First-principles data

* V_Si near the interface of Si$_{0.75}$Ge$_{0.25}$ grown pseudomorphically on Si(001), 4.8 Å into the Si from interface 1, at a site bonded to 4 Si: HSE06 (remark: one site in one model; this method missed its lab check) isotropic hyperfine coupling constant A$_{iso}$ of the 29Si nucleus with the most spin density, charge state +1 -277.2 MHz
* bixbyite In2O3 (Ia-3), vanadium (V, which isn't a vacancy) on In's site, on the In site with 6 O neighbours at a mean 2.19 Å, net spin 1 μB at charge +1 and 2 μB at charge 0: r²SCAN + one-dimensional multiphonon theory with HSE06 coupling (remark: one charge would lose its carrier to a band; other routes probably dominate; such values missed their lab check badly, and real capture can be far faster) electron trapping cross-section at room temperature, direct multiphonon mechanism, trap charge +1 before capture 2.4e-22 cm²